| formula | space group | method | cell volume per atom [A^3/atom] |
|---|---|---|---|
| CuPt-ordered InGaP2 | R3m | DFT (PBEsol) | 22.7 |